ordered InP0.2As0.8 (I-4m2)
functional: vdW-DF
mean atomic volume: 30.8 A^3/atom